DFT results

Ni<sub>2</sub>La<sub>8</sub>C in C2/m, no. 12
functional: r2SCAN
remark: metallic, and in good metals electrons carry most of the heat
ratio of bulk modulus to shear modulus: 1.72
longitudinal sound velocity v<sub>L</sub>: 2.54 km/s
transverse sound velocity: 1.45 km/s
mean sound speed: 1.61 km/s
Debye temperature (Θ<sub>D</sub>): 154 K
amorphous limit of the lattice thermal conductivity: 0.31 W/m·K